1. UNS [P4/nmm]: r2SCAN+rVV10 magnetic moment per atom 0.33 μB per atom
2. PuO2(OH)2·4H2O [P1]: r2SCAN+rVV10 calculated smallest direct gap 1.56 eV
3. calcium iodide [P-3m1]: DFT (PBE) cell volume per atom 46.8 A^3/atom
4. CaSnTe2 [P4/mmm]: DFT (PBE) ρ 5.22 g/cm³, decomposition energy (negative if stable) 5 meV/atom, atomization energy per atom 3.44 eV atom⁻¹